crystal & symmetry & system & method & remark & result \\
\hline
hexagonal InGaSeTe & P$\bar{6}$m2 & - & DFT (LDA) & without LO-TO splitting & top zone-centre optical mode 278 1/cm \\
CdSe & - & nanosheet & DFT (r2SCAN) & - & computed band-gap energy 1.65 eV \\